| Compound | Case | Theory | Principal component of A(¹⁷O) with the smallest absolute value [MHz] | Oxygen-17 hyperfine interaction tensor eigenvalue with the middle absolute value [MHz] | Principal component of A(¹⁷O) with the largest absolute value [MHz] | Core contribution to the ¹⁷O Fermi contact term [MHz] |
|---|---|---|---|---|---|---|
| baddeleyite-type hafnium oxide | Ta_Hf–Mg_Hf pair, charge -2, spin 1/2, about C1 symmetry, nucleus: O with 1 Ta at 2.02 Å and 2 Hf at 2.06 to 2.11 Å, 2.02 Å from the atom with the most spin | hybrid DFT (HSE06) | -3.01 | 5.81 | 7.70 | 0.74 |